When ErTmPdPt (F-43m) is calculated with PBE, the formation energy is -1.11 eV/atom.

When NaReH8 (Amm2) is calculated with r2SCAN, the formation energy is -0.05 eV/atom.

When monoclinic BeNbF₆ (No. 12) is calculated with r2SCAN+rVV10, the formation energy is -3.31 eV/atom.

When tetragonal LiPdSn₄ (No. 140) is calculated with r2SCAN, the formation energy is -0.24 eV/atom.

We ran PBE on monoclinic Tl₃BSe₃ (No. 11) and found that its formation energy is -0.32 eV/atom.

We ran r2SCAN on tetragonal Sc₄MgZrSi₄ (No. 83) and found that its formation energy is -0.73 eV/atom.

When tetragonal VW₄SiB₂ (No. 140) is calculated with r2SCAN, the formation energy is -0.46 eV/atom.

When ZrBrCl (R3m) is calculated with r2SCAN+rVV10, the formation energy is -1.77 eV/atom.

We ran r2SCAN+rVV10 on Rb2HgGeTe4 (I-42m) and found that its formation energy is -0.64 eV/atom.

We ran r2SCAN on hexagonal ZrTa₃N₃ (No. 186) and found that its formation energy is -1.26 eV/atom.

When tetragonal BaPaUO₆ (No. 129) is calculated with r2SCAN, the formation energy is -3.65 eV/atom.

We ran r2SCAN+rVV10 on BiCoS3 (Pnma) and found that its formation energy is -0.44 eV/atom.